Calculated properties

| Crystal | Symmetry | Theory | Magnetic moment [μB/atom] |
|---|---|---|---|
| ordered In0.25Ga0.75Te | #160 | HSE06+D3 | 0.00 |
| NaMgAs | #62 | HSE06+D3 | 0.00 |
| RbBiZnTe3 | Cmcm | r2SCAN+rVV10 | 0.00 |
| Pd3Ag5Cd8 | #123 | r2SCAN | 0.00 |
| AsCl5 | #59 | r2SCAN | 0.00 |
| delafossite CuAlO2 | #166 | HSE06 | 0.00 |
| BN | #194 | HSE06 | 0.00 |
| GeCl2 | #62 | r2SCAN | 0.00 |
| K6BaS4 | #137 | r2SCAN | 0.00 |
| NiPdSb2 | #164 | PBEsol | 0.00 |
| Ba2CdWO6 | R-3 | HSE06 | 0.00 |
| Zn2InAsSe2 | #156 | r2SCAN+rVV10 | 0.00 |